First-principles data

- Tl$_3$Th (#221): r2SCAN states at the Fermi level 0.65 per eV per atom
- Cr$_2$Mo (#63): r2SCAN states at the Fermi level 0.28 per eV per atom
- Ru$_2$O$_5$ (#15): r2SCAN states at the Fermi level 0.053 per eV per atom
- Al$_2$La$_3$Ba (#26): r2SCAN states at the Fermi level 0.90 per eV per atom
- SnTi$_2$Mg (#123): r2SCAN states at the Fermi level 0.61 per eV per atom
- ZnAgCa (#62): r2SCAN states at the Fermi level 0.55 per eV per atom
- SrCa10Ag3 (Fm-3m): r2SCAN states at the Fermi level 0.84 per eV per atom
- Ag$_2$Y$_5$Sb (#140): r2SCAN states at the Fermi level 0.85 per eV per atom
- Sn$_2$Ni$_4$Sm (#140): r2SCAN states at the Fermi level 0.58 per eV per atom
- Na3PaNp2S6 (C2/m): r2SCAN states at the Fermi level 0.41 per eV per atom
- Ba2PtSn3 (Pmm2): r2SCAN states at the Fermi level 0.45 per eV per atom
- Ga$_3$La$_2$Si (#25): r2SCAN states at the Fermi level 0.38 per eV per atom